| compound | case | theory | remark | reaction energy (final less initial state) [eV] |
|---|---|---|---|---|
| C3≡Si• dangling bond near the SiO2/4H-SiC(1-100) interface | 0.2 Å into the 4H-SiC from interface 1, total charge 0, reaction: Si• + HF → Si-F + H | RPBE | one path at one site in one model; the released atom ends up bonded, not free; the products have a lower arrangement; not checked against measurements | 0.15 |